DFT results

* Co<sub>3</sub>Al (Fm-3m), cobalt-site copper (CuCo) (next to 4 Al and 4 Co), 1 in 24: DFT-PBEsol ΔE<sub>sub</sub> 0.40 eV
* GaAl<sub>5</sub>P<sub>6</sub> (P31m), phosphorus-site oxygen (OP) (site 2 of 3), 1 in 18: DFT-r2SCAN ΔE<sub>sub</sub> -0.92 eV
* Ca5Ge3O11 (P-1), Ga substituting for Ge (site 2 of 3), 1 in 6: DFT-HSE06 ΔE<sub>sub</sub> 2.47 eV
* MnAu<sub>3</sub> (I4/mmm): DFT-r2SCAN bulk elastic modulus 139 GPa
* Mg3ZnIn2 (P4/mmm): DFT-r2SCAN near-Fermi-level density of states (DOS, window half-width ≈ 0.2 eV) 0.376 states/eV per atom
* Be<sub>2</sub>SnGeAs<sub>4</sub> (I-4), germanium-site silicon (SiGe), 1 in 4: DFT-HSE06 calculated largest E<sub>g</sub> near the Fermi energy 1.361 eV, calculated E<sub>gap</sub> (HOMO-LUMO) 1.361 eV
* NbAu<sub>4</sub> (R-3m): BEEF-vdW near-Fermi-level density of states (DOS, window half-width ≈ 0.2 eV) 0.503 states/eV per atom
* SnGe (P63/mmc), (10-11) surface, 10.9 Å film, hydrogen-capped: r²SCAN+SOC calculated E<sub>g</sub> (direct) 0.746 eV
* Fe2Co3Ni2 (R3m), (11-20) surface, 4.9 Å film: r²SCAN+rVV10 net spin moment 1.91 μB/atom
* orthorhombic CsPbBr3 (Pnma): revTPSS (remark: doubtful: it includes the strain energy of another functional's geometry) ΔH<sub>f</sub> -1.41 eV/atom
* LaYBiTe (R3m), tellurium-site phosphorus (PTe), 1 in 7: DFT-PBEsol ΔE<sub>sub</sub> -0.21 eV
* La<sub>2</sub>Y<sub>2</sub>PtCu<sub>3</sub> (Pmm2): HISS+SOC near-Fermi-level density of states (DOS, window half-width ≈ 0.4 eV) 0.647 states/eV per atom, mixing energy relative to Y<sub>4</sub>PtCu<sub>3</sub> and La<sub>4</sub>PtCu<sub>3</sub> in the Pmm2 structure 12.59 meV/atom
* K<sub>4</sub>PtP<sub>2</sub> (R-3m): HISS near-Fermi-level density of states (DOS, window half-width ≈ 0.4 eV) 0.606 states/eV per atom
* Fe<sub>6</sub>ZrGe<sub>4</sub> (R-3m), (0001) face, 13.1 Å film: r²SCAN+rVV10 (remark: not the ground state) net spin moment 1.51 μB/atom
* LaCuO2 (P63/mmc), Ni substituting for Cu, 1 in 8: DFT-HSE06 calculated E<sub>gap</sub> (HOMO-LUMO) 1.962 eV, total spin magnetic moment of the cell 1 μ_B, maximum site-projected spin moment 0.957 μ_B
* NaBeP (P4/nmm): DFT-HSE06 volume 15.7 Å3/atom